First-principles data

Crystal; Space group; Method; Result
hexagonal KScO2; #194; HSE; computed band-gap energy 5.49 eV
triclinic Zr2VW2ReO16; #2; r2SCAN+rVV10; net magnetization 0.00 μ_B/atom
orthorhombic BaScHfAsSe3; #62; HSE; computed E_g^dir 0.83 eV
triclinic Ru3Nb5O16; #1; r²SCAN; "crystal density 6.32 g cm⁻³; formation energy ΔE_cp relative to the most competing phases 58 meV atom⁻¹; cohesion energy 6.33 eV atom⁻¹; DOS at the Fermi level 0.09 per eV per atom"